Calculated properties

Formula; Symmetry; Case; Functional; Result
Ga3Al3N5P; Pmm2; -1.5% uniaxial strain along [010], other dimensions held; r2SCAN; "mean nearest-neighbour distance 1.954 angstrom; smallest first-neighbour distance of gallium 1.958 angstrom; maximum first-shell Ga–neighbour separation r_max 1.975 angstrom"
orthorhombic CuAgGa4As2Te4; C222; at 8 GPa; r2SCAN; atomic volume 24.0 A^3/atom
tetragonal CsPdC2N2Br; I4/mmm; at 2 GPa; HSE06; ΔV/V0 -12.52 %
rhombohedral Pb2GeBr6; R-3m; -; HSE06; calculated direct gap Eg,dir 2.885 eV